DFT results

Formula & Space group & Case & Functional & Distance between the Mo-Mo neighbours that the load stretches most (at 17.5% shear strain) [Å] & Distance between the Mo-Mo neighbours that the load stretches most (at 19.2% shear strain) [Å] & Distance between the Mo-Mo neighbours that the load stretches most (at 21% shear strain) [Å] \\
\hline
Mo & Im-3m & in shear on (112) along [-1-11], other stresses relaxed & DFT (r2SCAN) & 3.415 & 3.445 & 3.475 \\